Computed values

According to r²SCAN+rVV10, Nb3S4 (space group P63/m) has a total solar absorptance of a smooth, flat surface of 57 %, a LSPR quality factor −ε′/ε″ (λ = 633 nm) of 0.00, a reflectivity at 633 nm of 40 %, a T_vis (daylight, 10 nm thick film) of 30 %, an absolute reflectance anisotropy between polarizations at 633 nm of 3 points and an ωp,mid/ωp,max (principal values) of 0.32.

According to r²SCAN, cubic dizirconium carbide has a total solar absorptance of a smooth, flat surface of 46 %, a LSPR quality factor −ε′/ε″ (λ = 450 nm) of 0.00, a reflectivity at 450 nm of 33 % and an absolute reflectance anisotropy between polarizations at 450 nm of 0 points.

At the r²SCAN level, tantalum niobium boride (TaNbB4) (space group Pmmm) (wavelength: 1550, thickness: 10) shows a total solar absorptance of a smooth, flat surface of 23 %, a VLT of a 10 nm film of 22 % and an energy width of the hyperbolic regime of 0.00 eV.

According to r²SCAN, the Sr-Ca-Pt compound SrCaPt (space group Pnma) has a total solar absorptance of a smooth, flat surface of 43 %, a LSPR quality factor −ε′/ε″ (λ = 633 nm) of 0.74, a reflectivity at 633 nm of 65 % and a T_vis (daylight, 10 nm thick film) of 45 %.